Calculated properties

GW (G₀W₀@PBE) gives monoclinic Ti3GeO8 (C2/m) a calculated band gap of 2.8 eV.

DFT-PBEsol predicts that orthorhombic Sn2Mn3VTa2 (Amm2) has a density of 10.92 g/cm³, a mean distance to the nearest neighbour of 2.631 Å, a lattice constant a of 4.494 Å, a lattice constant b of 5.580 Å, a lattice constant c of 9.883 Å and a mean distance from V to its 12 nearest neighbours of 2.775 Å.

DFT-PBEsol predicts that the (0001) surface of InCu3O2 (R-3m) (9.7 Å film) has a mean distance to the nearest neighbour of 1.917 Å, a distance between the film's outermost nuclei of 7.997 Å and a shortest distance between two atoms of 1.816 Å.

DFT-PBEsol gives orthorhombic NaRb6Cs5O12 (Pmm2) a volume of 23 Å³/atom.

HSE06@PBE predicts that the (001) surface of galena (PbS) (Fm-3m) (14.7 Å film) has a calculated smallest direct gap of 1.129 eV. In experiments on bulk PbS (rocksalt, Fm-3m), the smallest direct gap is 0.41 eV (300 K, direct).

DFT-PBE gives a neutral hydrogen interstitial defect in C11b Al2Fe (27-atom simulation cell, with respect to the elemental phases) (remark: doubtful: it includes the strain energy of another functional's geometry) a defect formation energy of 0.6 eV.

PET-MAD-S 1.6 (machine-learned potential) gives a neutral aluminum monovacancy (site 3 of 4) in monoclinic ordered Ga0.375Al0.625Sb (Cm) (32-atom simulation cell, with respect to the elemental phases) a defect formation energy of 2.6 eV.

r²SCAN+rVV10 gives a neutral silicon monovacancy (site 3 of 3) in trigonal ordered Sn0.125Si0.375Ge0.5 (P3m1) (32-site supercell) a density of states within about 0.4 eV of the Fermi level of 0.159 states/eV per atom.

DFT-r2SCAN gives a (001)-oriented orthorhombic CaGe surface (Cmcm) (11.8 Å thick) a work function of 3.4 eV.

rev-vdW-DF2 gives a sheet of hexagonal BN (P-6m2) (4 layers thick) (remark: doubtful) an ionization energy of 6.0 eV.

DFT (LDA) gives a neutral native oxygen interstitial in orthorhombic TiLi4O4 (Cmcm) (36-site supercell) a calculated widest gap near the Fermi level of 3.653 eV and a calculated gap between filled and empty levels of 3.653 eV.

DFT-PBEsol predicts that nitrogen substituting for carbon (site 7 of 8) in rhombohedral ordered Sn0.125Si0.875C (R3m) (x_N = 12.5%) has a lattice constant a of 3.107 Å, a lattice constant c of 62.60 Å, a mean distance from the doped site to its 4 nearest neighbours of 2.060 Å and a change in volume per atom of -0.965 %.

DFT-PBEsol predicts that a (100)-oriented rutile VO2 surface (9.1 Å thick) has a work function of 5.8 eV. Measurements on VO2 (P21/c) find a work function of 4.81 eV.

WC gives tetragonal ordered CdTe0.5Se0.5 (P-4m2) (remark: doubtful: it includes the strain energy of another functional's geometry) an energy of mixing from CdTe and CdSe in the F-43m structure of 13.79 meV/atom.

PBE+D3(BJ) gives monoclinic WSSe (C2/m) an energy of formation of -0.7 eV/atom.

PBE+D3(BJ) gives a (110)-oriented CsCl-type CsI surface (Pm-3m) (9.6 Å thick) (remark: doubtful: it includes the strain energy of another functional's geometry) a surface energy of 0.2 J/m2.